Calculations on N_1 on Zr(0001) with DFT-PBEsol (remark: the adatom is metastable, as it's lower once it enters or rearranges the surface) yield a shortest distance to an Zr atom at the most stable adsorption site of 2.03 Å, an adsorption height at the most stable site, measured from the clean surface's topmost atom of 1.06 Å and a size of the adatom's Hirshfeld spin moment at its lowest-energy binding site of 0.00 μ_B.